Computed values

Compound & System & Functional & Remark & Length of the shortest adsorbate-to-surface W-Mo bond [angstrom] \\
\hline
W(NtBu)2(NMe2)2 adsorbed on bare Mo(110) & coverage 0.65 per nm², intact & rev-vdW-DF2 & partly dissociated, with a bond stretched by over 18%; at best metastable, as a reacted form is lower in r2SCAN+rVV10 & 2.68 \\